Simulation summary

We ran DFT (PBE) on Zr3InN4 (Pm-3m) and found that its unit-cell edge length a is 4.643 angstrom, its volumetric mass density is 7.376 g/cm3 and its average nearest-neighbor distance is 2.321 angstrom.
When ordered Sc0.5Al0.5N (#6) is calculated with DFT (PBE), the hole effective mass mh* harmonically averaged over directions is 0.470 m_0.
We ran DFT (PBE) on Cs2SeBr6 (cesium hexabromoselenate) (#225) (-1% isotropic strain within the (001) plane) and found that its volume is 34.9 Å^3/atom.
We ran DFT (PBEsol) on Ni2NCl (P3m1) and found that its volumetric mass density is 5.423 g/cm3, its average nearest-neighbor distance is 1.907 angstrom, its unit-cell edge length a is 3.164 angstrom, its lattice parameter c is 5.893 angstrom and its average Ni-site bond length (first coordination sphere) is 1.820 angstrom.
We ran DFT (PBEsol) on GeSi2O6 (#5) (-3% isotropic strain within the (001) plane) and found that its conduction-band effective mass is 0.51 m_0.
We ran PBE+U on PbTi2VO7 (P21/m) and found that its largest local spin magnetic moment μ_spin is 1.050 μB.
When ordered Sn0.5Ge0.5Te2 (#36) is calculated with DFT (PBE), the ΔHf is -0.06 eV per atom.
When RuCo (P2/m) is calculated with DFT (PBE), the N(E) within ~0.2 eV of EF is 1.474 states/eV per atom, the spin polarization around the Fermi energy is -7.45 % and the largest local spin magnetic moment μ_spin is 1.161 μB.